Computed values

r2SCAN run on Ba2 Cu3 Er1 O6 (P4/mmm) finished: shear modulus = 48.3 GPa, Young's modulus = 126 GPa, Poisson ratio = 0.30, density = 6.93 g/cm³, hydrostatic bulk modulus = 96.7 GPa, universal anisotropy index = 1.7
r2SCAN+U run on As2 Mn1 O7 Zn1 (P21/c) finished: shear modulus = 41.1 GPa, Young's modulus = 110 GPa, Poisson ratio = 0.34, density = 4.71 g/cm³, hydrostatic bulk modulus = 115 GPa, universal anisotropy index = 0.52
r2SCAN run on Fe1 Mg1 Sn4 (I4/mcm) finished: shear modulus = 36.8 GPa, Young's modulus = 90.6 GPa, Poisson ratio = 0.23, density = 6.94 g/cm³, hydrostatic bulk modulus = 55.9 GPa, universal anisotropy index = 0.18
r2SCAN+U run on cubic CsMnF3 (Pm-3m) finished: shear modulus = 33.6 GPa, Young's modulus = 86.6 GPa, Poisson ratio = 0.29, density = 5.00 g/cm³, hydrostatic bulk modulus = 68.1 GPa, universal anisotropy index = 0.01